DFT results

According to r2SCAN+rVV10 with HSE06 band edges, Fd-3m Ge(100) on Fm-3m MgS(100) has a valence band lineup (film measured from the substrate) of 2.67 eV and a conduction band lineup (film measured from the substrate) of -0.493 eV.
According to r2SCAN, Hf3Bi/a-ZrO2 (remark: a learned potential made the glass; this method failed a lab check: effective work function on HfO₂) has a WF_eff of 3.63 eV.